[HSE06] Si dangling bond (backed by two Si and one Ge) with N in place of the Si near the interface of HfO2/SiO2 on Si0.5Ge0.5(001) strained to Si, 0.6 Å into the Si₀.₅Ge₀.₅ from interface 1, its upper (001) face against SiO₂ (remark: one site in one model; this method missed its lab check): isotropic Ge-73 hyperfine coupling of the atom with the most spin (charge state -1) = -258.3 MHz
[HSE06] O vacancy complexed with added hydrogen near the interface of an Al₂O₃ film with its Ge(001) substrate, a-Al₂O₃, 0.4 Å from interface 1 = upper Ge(001) surface in contact with Al₂O₃ (remark: one site in one model; its rebonding leaves an atom further out short of a bond; this method missed its lab check): isotropic Ge-73 hyperfine coupling of the atom with the most spin (charge state 0) = -133.5 MHz